Simulation summary

T-phase (P42/nmc) ZrO₂ (001) film with 6 layers of metal ions and vacuum on both sides, 2 adsorbed HCl per face per 26 Å² surface unit cell, indices based on a 3.6 × 3.6 × 5.2 Å unit cell; HSE06 on r2SCAN+rVV10 geometries (remark: not checked against measurements; sensitive to the arrangement of H); vacuum-level difference ΔE_vac between the two sides (absolute value): 0.00 eV; ionisation energy minus that of the adsorbate-free film (taken from the bulk valence band edge, mean of both sides): 1.13 eV
unsupported 8-cation-layer Hf₀.₅Zr₀.₅O₂ (1̄01) slab cleaved from the monoclinic P21/c phase, layered Hf/Zr ordering, 3 adsorbed NH₃ per face, 35 Å² surface cell; r2SCAN on r2SCAN+rVV10 geometries (remark: not checked against measurements; some molecules are loosely bound and turn easily; sensitive to the arrangement of H); vacuum-level difference ΔE_vac between the two sides (absolute value): 0.00 eV
T-phase (P42/nmc) HfO₂ (001) film with 2 layers of metal ions and vacuum on both sides, 2 adsorbed H₂O per face per 25 Å² surface unit cell, indices based on a 3.6 × 3.6 × 5.2 Å unit cell; r2SCAN+rVV10 (remark: not checked against measurements; the film left that phase as it relaxed, and what it became depends on the search; sensitive to the arrangement of H); vacuum-level difference ΔE_vac between the two sides (absolute value): 0.01 eV